First-principles data

| Crystal | Space group | System | Theory | Remark | Result |
|---|---|---|---|---|---|
| BaRuPtO6 | P312 | neutral Cu interstitial, 27-atom cell | HISS | - | total spin moment per cell 9 μ_B; largest atomic spin magnetic moment 1.858 μ_B |
| chalcopyrite zinc tin phosphide | - | substitutional molybdenum on the tin site ($\mathrm{Mo_{Sn}}$), 1 in every 10 substituted | DFT (PBEsol) | - | total spin moment per cell 2 μ_B; largest atomic spin magnetic moment 1.034 μ_B |
| Ca$_3$RuO$_6$ | R-3, No. 148 | substitutional fluorine on the oxygen site ($\mathrm{F_{O}}$) (site 2 of 2), 1 in every 24 substituted | DFT (PBEsol) | - | total spin moment per cell 9 μ_B; largest atomic spin magnetic moment 1.282 μ_B |
| ZnVAlO$_4$ | Imma, No. 74 | neutral vanadium antisite on the aluminum site, cell size N$_{atoms}$ = 28 | HSE12 | - | total spin moment per cell 10 μ_B; largest atomic spin magnetic moment 1.667 μ_B |
| In$_5$GaP$_5$Sb | Pmm2, No. 25 | neutral indium-site vacancy ($\mathrm{V_{In}}$) (site 5 of 5), cell size N$_{atoms}$ = 24 | MS1 | doubtful: the moment doesn't fit the electron count, so bands are partly filled on this k-mesh | total spin moment per cell 1.697 μ_B; largest atomic spin magnetic moment 0.280 μ_B |
| Cs$_2$ScCl$_5$ | P4/mmm, No. 123 | substitutional sulfur on the chlorine site ($\mathrm{S_{Cl}}$) (6-fold site), 1 in every 20 substituted | r2SCAN meta-GGA | - | total spin moment per cell 1 μ_B; largest atomic spin magnetic moment 0.469 μ_B |
| ordered Sc$_{0.8}$In$_{0.2}$N | R-3m, No. 166 | neutral scandium-site vacancy ($\mathrm{V_{Sc}}$) (site 1 of 2), cell size N$_{atoms}$ = 30 | DFT (PBEsol) | - | total spin moment per cell 0.948 μ_B; largest atomic spin magnetic moment 0.083 μ_B |
| HfPtS$_2$Se$_2$ | P-3m1, No. 164 | substitutional bromine on the selenium site ($\mathrm{Br_{Se}}$), 1 in every 8 substituted | r2SCAN+rVV10 | doubtful | total spin moment per cell 0.988 μ_B |
| beta-Si3N4 | P63/m | Nb substituting for Si, 8.33% Nb | r2SCAN meta-GGA | - | total spin moment per cell 1 μ_B |
| Cs3MnH5 | I4/mcm | K substituting for Cs (8-fold site), 1 in 12 | DFT (PBEsol) | - | total spin moment per cell 20 μ_B; largest atomic spin magnetic moment 3.463 μ_B |
| Cs$_2$CrHg$_2$Br$_4$ | I4/mmm, No. 139 | substitutional aluminum on the mercury site ($\mathrm{Al_{Hg}}$), 1 in every 8 substituted | HSE06 hybrid DFT | - | total spin moment per cell 17 μ_B; largest atomic spin magnetic moment 3.929 μ_B |
| ordered PbS$_{0.25}$Se$_{0.75}$ | P4/mmm, No. 123 | substitutional arsenic on the selenium site ($\mathrm{As_{Se}}$) (site 2 of 2), 1 in every 12 substituted | HSE06 hybrid DFT | doubtful | total spin moment per cell 0.239 μ_B; largest atomic spin magnetic moment 0.049 μ_B |